LaWN3 (R3c), temperature: 300 by Boltzmann equation in PBEsol → mean lattice thermal conductivity at 300 K by the Boltzmann equation in PBEsol 6.39 W/(m K), lattice thermal conductivity in its worst direction at 300 K by the Boltzmann equation in PBEsol 6.30 W/(m K), ratio of the best direction's lattice thermal conductivity to the worst's at 300 K by the Boltzmann equation in PBEsol 1.02, mean width of the phonons, as a share of their frequency, at 300 K by the Boltzmann equation in PBEsol 2.12 %, share of the lattice thermal conductivity that is tunnelling between modes at 300 K by the Boltzmann equation in PBEsol 7.44 %